Relaxed structures from a DFT study of gaseous PdCpH; name: (cyclopentadienyl)hydridopalladium

They can include metastable forms and fragments. An ion may have rearranged or come apart. Learned potentials proposed many of the starting structures.

The neutral form of PdCpH (5 C, 6 H and 1 Pd atoms, singlet), relaxed in ωB97X-D3(BJ):
12
pbc="F F F"
Pd -1.428 -0.413 -0.779
C 0.167 0.921 -0.502
C -0.282 0.843 0.883
C 0.038 -0.421 1.345
C 0.796 -1.118 0.32
C 0.945 -0.282 -0.772
H 0.189 1.821 -1.098
H -0.817 1.616 1.413
H -0.213 -0.826 2.316
H 1.194 -2.119 0.415
H 1.481 -0.49 -1.686
H -2.07 0.468 -1.855

The cation of PdCpH (5 C, 6 H and 1 Pd atoms, charge +1, doublet), relaxed in ωB97X-D3(BJ):
12
pbc="F F F"
Pd -1.129 -1.57 0.278
C -0.39 0.775 -0.845
C -0.695 0.735 0.63
C 0.2 -0.097 1.272
C 0.979 -0.807 0.254
C 0.555 -0.389 -0.988
H 0.13 1.712 -1.094
H -1.408 1.382 1.123
H 0.325 -0.2 2.342
H 1.764 -1.524 0.455
H 0.939 -0.75 -1.933
H -1.269 0.731 -1.494

The anion of PdCpH (5 C, 6 H and 1 Pd atoms, charge -1, doublet), relaxed in ωB97X-D3(BJ):
12
pbc="F F F"
Pd -1.448 -0.607 -0.839
C 0.554 1.096 -0.378
C -0.155 0.948 0.85
C -0.058 -0.401 1.249
C 0.681 -1.1 0.251
C 1.095 -0.156 -0.731
H 0.645 2.012 -0.948
H -0.689 1.73 1.373
H -0.492 -0.838 2.139
H 0.964 -2.145 0.286
H 1.675 -0.375 -1.619
H -2.773 -0.164 -1.632
